Within LAK on r2SCAN geometries, an O atom (bonded to 1 In, 1 Ga and 1 Zn; 3.63 Å from the defect) at an O vacancy with one H 2.5 Å away (charge -1; as H on metal; the missing O was bonded to 2 Ga and 1 Zn; the metals nearest to the vacant site are Ga at 1.4 Å, Zn at 1.6 Å, Ga at 2.9 Å, Ga at 3.4 Å and Zn at 3.4 Å) in amorphous multicomponent oxide with In, Ga and Zn cations in a mole ratio of 2:3:1 (remark: such values missed their lab check; a learned potential made the glass; metals trap two of the electrons, and in HSE06 such forms are almost never as stable as charge +1) is found to have a ¹⁷O quadrupole coupling constant (C_Q) of 5.49 MHz.
An ordered monolayer of the sulfonic acid C12H26O3S (R-SO3H → RSO3* + ½ H2, R = dodecyl) on pristine (111) facet of Al (3.63 molecules per nm², 1 per cell) was studied in rev-vdW-DF2 (remark: this kind of calculation missed its lab check), where its monolayer thickness d between the uppermost atoms of the uncoated substrate and of the molecules, neglecting H equals 13.5 angstrom.
Within r2SCAN on r2SCAN+rVV10 geometries, a C atom (bonded to 3 H and C; C-C 1.53 Å; one of 3 alike) of intact adsorbed Hf(NEtMe)4 on Ru(0001) with a quarter monolayer of atomic oxygen adsorbed at hcp hollows in a (2×2) arrangement (coverage 0.57 per nm²) (remark: the hole is probably overscreened in this small cell; a charge-transfer final state, so the main line may lie higher) is found to have a Bader charge of C with the core hole (hole charge included) of -1.12 e and a gain in QTAIM electron population of the adsorbate due to the core hole (exaggerates the charge transfer) of 0.52.
Within DD-RSH-CAM, Er at the B position in zinc-blende BP is found to have a highest thermodynamically stable charge state of 1 e and a lower limit of the stable charge states of 0.00 e.